Computed values

With PBEsol, we obtain for Ba$_8$Sb$_4$OH$_2$ (space group I4/mmm) (-1.2% biaxial strain in the (001) plane) a hole conductivity effective mass (directional harmonic mean) of 0.224 m_0, an E$_{strain}$ of 2.628 meV atom⁻¹ and a mean biaxial stress (tension positive) of -1.050 GPa.